[HSE06] MoAlB4 (P6/mmm, #191), ε_[1-100] = -2.4%, uniaxial: calculated band gap = 0.00 eV
[HSE06] YCu4Ga (Cmmm, #65): calculated band gap = 0.00 eV